Simulation summary

La3Ag2NiSn3 (P-62m, hexagonal) | BEEF-vdW | mean atomic volume: 25.7 Å^3/atom